DFT results

| Crystal | Space group | Method | Result |
|---|---|---|---|
| C2N2S2 | C2/c | r²SCAN+D4 | lattice energy U<sub>L</sub> 71.8 kJ/mol; E<sub>latt</sub> (no dispersion correction) 40.5 kJ/mol |
| SiF4 | I-43m | r²SCAN+D4 | lattice energy U<sub>L</sub> 40.1 kJ/mol |
| GaPH<sub>3</sub>Cl<sub>3</sub> | P6<sub>3</sub>mc | r²SCAN+D4 | lattice energy U<sub>L</sub> 85.0 kJ/mol |
| Al<sub>2</sub>Hg<sub>5</sub>I<sub>2</sub>Br<sub>6</sub> | P-1 | r²SCAN+D4 | lattice energy U<sub>L</sub> 308.7 kJ/mol |
| HgCH<sub>3</sub>Cl | P2<sub>1</sub>/m | r²SCAN+D4 | lattice energy U<sub>L</sub> 71.4 kJ/mol |
| HgBr<sub>2</sub> | Cmc2<sub>1</sub> | rev-vdW-DF2 | lattice energy U<sub>L</sub> 78.6 kJ/mol |
| B<sub>2</sub>H<sub>6</sub> | C2/m | r²SCAN+D4 | lattice energy U<sub>L</sub> 21.4 kJ/mol |
| VOIBr<sub>6</sub> | P-1 | r²SCAN+D4 | lattice energy U<sub>L</sub> 158.4 kJ/mol |
| C<sub>2</sub>N<sub>4</sub>TeS | Pc | r²SCAN+D4 | lattice energy U<sub>L</sub> 115.2 kJ/mol; E<sub>latt</sub> (no dispersion correction) 71.5 kJ/mol |